tetragonal Ta3Au (space group P4mm) by r2SCAN → elastic shear modulus 57 GPa, Young's modulus E 156 GPa